Simulation summary

compound & space group & theory & lowest optical phonon at the zone centre (negative if imaginary) [cm⁻¹] \\
\hline
rhombohedral Cu₃Se₂ & R32 & DFT-PBEsol & 100.5 \\